Computed values

Q: What does PBEsol give for Cd₂LiGe (space group F4̄3m)?
A: The mean atomic volume is 19 A^3/atom.

Task: estimate the PBEsol result for TaW2 (space group P-3m1).
Answer: density of states within about 0.2 eV of the Fermi energy 0.431 states/eV per atom, mean Fermi speed 7.783 10⁵ m/s, polarization-averaged intraband plasma energy 7.383 eV, bare in-plane plasma frequency ωp,ab 7.363 eV, free-carrier plasma energy in the c direction 7.423 eV and product of resistivity and electron mean free path, averaged over directions 8.570 10⁻¹⁶ Ω m²

Q: What does vdW-DF-cx give for Cd2SSe (space group P-4m2) (+1.5% biaxial strain in the (001) plane)?
A: The lowest optical-branch frequency at the BZ center (negative for an imaginary mode) is 40.77 cm⁻¹.

Q: What does PBE give for GaAuS₃ (space group C2/c)?
A: The Ga-site bond length averaged over the 6 nearest neighbours is 2.607 Å.

Q: What does PBEsol give for Ga₃AlN₂As₂ (space group Cmm2) (on the lattice of Ga3AlN2P2)?
A: The density of states within about 0.2 eV of the Fermi energy is 0.124 states/eV per atom.

Task: estimate the MEAM (force field) result for MnFeCo₃Ni₃ (space group P4mm) (+1.5% biaxial strain in the (001) plane).
Answer: mean atomic volume 11 A^3/atom

Task: estimate the PET-OMAD-S (machine-learned potential) result for PtPdTe₄ (space group P2₁/c).
Answer: E_form -0.3 eV atom⁻¹

Task: estimate the rigid-ion Morse (force field) result for SnGe₂SiO₈ (space group Pmmm).
Answer: isotropic shear modulus μ (Hill approximation) 127.9 GPa, Hill-averaged Young's modulus 331.4 GPa, Poisson's ratio (Hill) 0.295, aggregate compressional wave velocity VP 8.600 km s⁻¹, shear sound speed (polycrystalline) 4.637 km s⁻¹ and elastic Debye temperature θD 720.9 K